Calculated properties

- Si in P21/m, (100) surface, 14.2 Å film, hydrogen-capped: PBEsol conduction band minimum below the vacuum level 4.16 eV